Computed values

## monolayer MoS2, with one top S in 16 missing, etch step NF3(g) → F (on 2 Mo) + NF2 (near the surface, with no covalent bond to it) (NF3 breaking its N-F bond), 1.40 nm² cell
RPBE//r2SCAN+rVV10 results
remark: not checked against measurements
E_ads = E(surface + reactant) − E(surface) − E(reactant): 0.12 eV

## adsorbed BF3 on bare W(110), coverage 0.88 per nm², intact
r2SCAN+rVV10 results
remark: this method missed its lab check
adsorption energy E_ads (negative = exothermic): -0.92 eV

## gas-phase reaction e + SnF4(NH3) → SnF3(NH3) + F⁺ + 2e
r2SCAN-D4//ωB97X-D3(BJ) results
remark: not checked against measurements
E_th (thermochemical, 0 K): 22.26 eV

## a-In–Ga–Zn–O with cation ratio In:Ga:Zn = 1:3:6, Zn atom (neighbours O at 1.88, 1.97 and 1.99 Å; nearest metal Zn at 2.84 Å; 2.11 Å from the defect) at an O vacancy (charge +1; the missing O was bonded to 4 Zn; nearest metals Zn at 1.8 Å, Zn at 2.1 Å, Zn at 2.7 Å, Zn at 2.8 Å and Ga at 3.5 Å)
LAK on r2SCAN geometries results
remark: not checked against measurements; a learned potential made the glass; the isotropic part lacks core polarization; this form is never the stable one in HSE06
⁶⁷Zn Fermi contact coupling constant: 205 MHz
smallest-magnitude principal value of the ⁶⁷Zn hyperfine tensor: 193 MHz
intermediate-magnitude ⁶⁷Zn A-tensor principal component: 196 MHz
principal value of A(⁶⁷Zn) with the largest magnitude: 225 MHz

## gaseous GaH2(NHtBu), name: (tert-butylamido)dihydridogallium
binary-encounter-Bethe (BEB) theory on Hartree-Fock orbitals with an ωB97M-V threshold results
remark: not checked against measurements
σ_ion (total, electron impact, 10 eV): 0.214 Å²
σ_ion (total, electron impact, 12 eV): 0.599 Å²
σ_ion (total, electron impact, 15 eV): 2.01 Å²
σ_ion (total, electron impact, 20 eV): 5.63 Å²
σ_ion (total, electron impact, 30 eV): 11.0 Å²
σ_ion (total, electron impact, 50 eV): 15.4 Å²

## monoclinic (P21/c) ZrO2 with Sr on 3.12% of the cation sites and compensating vacancies on 1.56% of the O sites, clamped to the polar phase's (111) plane at +3% biaxial strain, in its own lowest orientation, one quasi-random Zr31SrO63 cell
DFT (LDA) results
remark: not checked against measurements
relative energy with respect to the ferroelectric Pca2_1 film: -39.2 meV per formula unit

## isolated neutral F–Bi atom pair, lowest electronic state found, relative to the separate atoms
scalar-relativistic ωB97M-V results
remark: not checked against measurements; lacks spin-orbit coupling, which matters here
E_int at R = 0.9 Å: 149.4 eV
E_int at R = 1 Å: 93.96 eV
E_int at R = 1.1 Å: 57.09 eV
E_int at R = 1.2 Å: 33.44 eV
E_int at R = 1.3 Å: 18.49 eV
E_int at R = 1.4 Å: 9.154 eV

## TaNBr2* → TaBr2* + N* on ε-TaN(10-11) (N-terminated)
RPBE//rev-vdW-DF2 results
remark: the saddle has no imaginary mode on a rigid slab
activation energy (E_a) relative to the adsorbed reactant state: 1.62 eV